GaAs (P42/mnm); r2SCAN with spin–orbit coupling (remark: The undoped crystal's own electrons and holes change the coefficient by 10 μV/K or more up to 10¹⁸ per cm³ at 900 K, and the second set's often at heavier doping and lower temperature too. Those values hang on the gap, and on giving electrons and holes the same relaxation time. r2SCAN usually makes a gap too narrow. HSE06 gives these bands a gap of 1.24 eV); undoped Seebeck coefficient with scattering by density of states (600 K): -598 μV/K; undoped Seebeck coefficient with scattering by density of states (900 K): -438 μV/K